{"formula": "Ru3PtCu2Al2", "sg": "Fmmm", "xc": "MACE-MPA-0 (machine-learned potential)", "remark": "doubtful: the cell and its end members may not have kept one structure", "energy relative to the composition-weighted average of Pt2CuAl and Ru2CuAl in their P4/mmm forms [meV/atom]": -6.829}